Calculated properties

PBEsol predicts that TaHfN$_2$ (P-6m2) has a lowest optical phonon at the zone centre (negative if imaginary) of 116.6 cm⁻¹, a resistivity from phonons at 300 K (in the basal plane) of 30.82 μΩ cm, a resistivity from phonons at 300 K (along c) of 13.38 μΩ cm, an electron-phonon coupling constant λ of 0.420 and an electrons' mean free path at 300 K of 6.779 nm.